* amorphous Al2O3 with 7.2×10¹⁴ OH/cm², reaction OH* + PhCOOH → C7H5O2* + H2O (PhCOOH = benzoic acid), 1.11 nm² supercell: r2SCAN+rVV10 (remark: one patch of a glass that a learned potential made; other bonds change too; the slab has a lower form) product-state length of the newly formed Al–O bond 1.79 Å
* hydroxylated α-cristobalite SiO2(101) with 4.9 single silanols per nm², reaction O-AlMe2* + H2O → O-AlMe(OH)* + CH4 (co-reactant's ligand exchange; following O-H* + AlMe3 → O-AlMe2* + CH4; the grafted Al is bonded to one O and one OH of the surface), 1.63 nm² surface cell: r2SCAN+rVV10 bond distance of the new Al-O bond in the product state 1.71 Å, bond distance of the new H-O bond in the product state 0.97 Å